{"compound": "Ta3Au", "space_group": "P4/mmm", "method": "WC", "density of states N(E) averaged over approximately EF ± 0.2 eV [states/eV per atom]": 0.918, "average band velocity magnitude at EF [10⁵ m/s]": 3.649, "orientationally averaged unscreened plasma frequency [eV]": 4.909, "Drude plasma frequency for light polarized in the basal plane [eV]": 4.795, "c-axis Drude plasma frequency [eV]": 5.128, "direction-averaged ρλ [10⁻¹⁶ Ω m²]": 9.460}
{"compound": "CsZn4BiAs2", "space_group": "P4/mmm", "system": "at 2 GPa", "method": "DFT-r2SCAN", "a [Å]": 4.206, "cell parameter along the c axis [Å]": 10.89, "density [g/cm³]": 6.494, "mean nearest-neighbour (NN) spacing [Å]": 2.689, "minimum first-shell coordination distance d_min of Cs [Å]": 3.704, "distance from cesium to the furthest atom in its first coordination sphere [Å]": 4.206}
{"compound": "HgCd3SeTe3", "space_group": "R3m", "method": "DFT-r2SCAN", "lowest q = 0 optical phonon frequency ν_opt (minus sign if imaginary) [1/cm]": 19.09}
{"compound": "ReFeNi", "space_group": "P3m1", "method": "DFT-HSE06", "remark": "not the ground state; doubtful; without LO-TO splitting", "highest-frequency Γ mode without LO–TO splitting [1/cm]": 263}
{"compound": "BaAlGaO4", "space_group": "P1", "method": "DFT-PBEsol", "average volume per atom [Å³/atom]": 15.2}
{"compound": "SnVS3Se", "space_group": "P3m1", "method": "rVV10", "lowest q = 0 optical phonon frequency ν_opt (minus sign if imaginary) [1/cm]": -154.9}
{"compound": "CdZnSnSe4", "space_group": "I-4", "system": "(001) biaxial strain, ε = +1%", "method": "PET-MAD-S 1.6 (machine-learned potential)", "strain energy Es [meV/atom]": 0.738, "average in-plane stress (tensile positive) [GPa]": 0.423}
{"compound": "KCN", "space_group": "Cc", "expt.": "KCN (cubic, Fm-3m): refractive index = 1.41 (at 589 nm)", "method": "G0W0+BSE", "exciton binding energy (lowest direct state) [eV]": 3.327, "lowest dipole-allowed exciton energy [eV]": 6.466, "index of refraction n at a wavelength of 589 nm accounting for electron-hole attraction": 1.465}